First-principles data

| compound | space group | method | average volume per atom [Å³ per atom] |
|---|---|---|---|
| Ni2SnSb | P-6m2 | PBEsol | 16.7 |